MgHf4N5 (#87), neutral hydrogen at an interstitial site, relative to the pure elements, supercell of 30 atoms | PBEsol | defect formation energy 1.54 eV
Zn3S2Se (#157), substitutional antimony impurity at the zinc site (next to 4 S), Sb doping level: 16.7% | LDA (remark: doubtful: the cells may differ in a second way, such as a distortion that only some of them made, so their differences needn't come from the stated change) | theoretical widest gap near the Fermi level 0.866 eV
Mg2MnSe3(100) surface (#44), thickness t = 8.4 Å | PBEsol+DMFT (remark: not the ground state) | largest lasting moment of a d shell in the paramagnet 4.832 μB | largest instantaneous moment of a d shell 4.849 μB
Ag8In3 (C2/m), (110) surface, 7.4 Å film | BEEF-vdW | theoretical band gap 0.00 eV
Na5LaW4O16 (#88), substitutional cadmium impurity at the sodium site (6-fold site), sublattice concentration 1/10 | HSE06 | theoretical widest gap near the Fermi level 4.186 eV | theoretical gap between filled and empty levels 1.134 eV | net spin moment of the cell 1 μB | largest spin moment on one atom 0.242 μB
HfCo4Ge6 (I-42m) | HSE06 | density of states within about 0.4 eV of the Fermi level 0.371 states/eV per atom
Li5CuO4 (P-1), (100) surface, 9.9 Å film | HSE06 | ionization potential 5.41 eV
Cs2K2CdP2 (#166) | SevenNet-l3i5 (machine-learned potential) | bulk modulus 13 GPa
La2CoRhO6 (#148) | PBEsol+DMFT | largest lasting moment of a d shell in the paramagnet 3.700 μB | largest instantaneous moment of a d shell 3.740 μB
CsGaH4(100) surface (#62), thickness t = 9.9 Å | r2SCAN (remark: doubtful: the cells may differ in a second way, such as a distortion that only some of them made, so their differences needn't come from the stated change) | surface energy 0.15 J/m²
AgAuSn (#216), neutral silver-site vacancy, 24 atoms/cell | mBEEF | density of states within about 0.4 eV of the Fermi level 0.393 states/eV per atom
MgZnSn (#36), substitutional indium impurity at the zinc site, sublattice concentration 1/8 | r2SCAN+rVV10 | density of states within about 0.4 eV of the Fermi level 0.264 states/eV per atom
Y4As2PSb (#65) | PET-MAD-S 1.6 (machine-learned potential) | transverse speed of sound in a polycrystal 3.034 km/s | elastic Debye temperature 339.8 K
WMoSSe3 (#11) | LDA | hole mass (harmonic mean over directions) 0.941 m_e
L12 NbRh3, substitutional silicon impurity at the rhodium site, Si doping level: 16.7% | WC | density of states within about 0.4 eV of the Fermi level 0.827 states/eV per atom
Ag5Se (P-62m), (10-10) surface, 8.7 Å film | LDA (remark: doubtful) | density of states within about 0.2 eV of the Fermi level 0.234 states/eV per atom
Sc2Ru3Al(100) surface (#65), thickness t = 10.8 Å | MS-B86bl | work function 4.18 eV
MgSnO2 (#40), substitutional nitrogen impurity at the oxygen site (next to 1 Mg and 3 Sn), sublattice concentration 1/16 | HSE06 | theoretical widest gap near the Fermi level 1.751 eV | theoretical gap between filled and empty levels 0.800 eV | net spin moment of the cell 1 μB | largest spin moment on one atom 0.278 μB
HfTaC2(101) surface (#129), thickness t = 9.0 Å | PBEsol | surface energy 4.03 J/m²
ReFeP, slab cut parallel to the (010) plane, about 8 Å thick, with ruthenium in place of the outermost iron | MS-PBEl | density of states within about 0.2 eV of the Fermi level 0.833 states/eV per atom
post-perovskite calcium iridate, substitutional selenium impurity at the oxygen site (4-fold site), sublattice concentration 1/18 | HSE06 | density of states within about 0.4 eV of the Fermi level 0.244 states/eV per atom
HfTiSi (Pnma) | PBEsol | energy of formation -0.76 eV per atom
Sc6PtTe2(10-10) surface (#189), thickness t = 6.7 Å | r2SCAN+SOC | work function 3.32 eV
CsK2CoO2 (#139), substitutional rubidium impurity at the cesium site, sublattice concentration 1/5 | r2SCAN | net spin moment of the cell 10 μB | largest spin moment on one atom 1.756 μB
Zr4N3 (Cmmm) | optB88-vdW | theoretical band gap 0.00 eV
In5PAs3Sb (#44) | TM (remark: doubtful: it includes the strain energy of another functional's geometry) | energy of formation -0.12 eV per atom
lead dioxide(110) surface (#12), thickness t = 8.8 Å | r2SCAN+rVV10 | ionization potential 7.06 eV
indium titanate (#63) | HSE06 | theoretical widest gap near the Fermi level 4.204 eV | theoretical gap between filled and empty levels 4.204 eV
magnesium tin nitride, slab cut parallel to the (100) plane, ~9 Å thick ({10-10} of the parent hexagonal lattice) | HSE06 | ionization potential 5.31 eV
BeZnTe2 (Pmc21), (010) surface, 21.4 Å film | HSE06 | ionization potential 5.50 eV
Sr4Sb2O (I4mm) | r2SCAN | volume 30.8 Å³ per atom
thortveitite-type calcium pyroarsenate, substitutional tin impurity at the arsenic site, sublattice concentration 1/6 | r2SCAN | theoretical widest gap near the Fermi level 3.179 eV | theoretical gap between filled and empty levels 0.707 eV